- monoclinic SrTeI (space group P2<sub>1</sub>/c): r2SCAN+rVV10 average electron effective mass 0.51 m_e
- tetragonal germanium diphosphide (space group P-42<sub>1</sub>m): r2SCAN+rVV10 average electron effective mass 0.31 m_e
- tetragonal InCuGeSe<sub>4</sub> (space group I-4): r²SCAN average electron effective mass 0.15 m_e
- NaTlBi2S4 (space group C2/m): r2SCAN+rVV10 average electron effective mass 0.25 m_e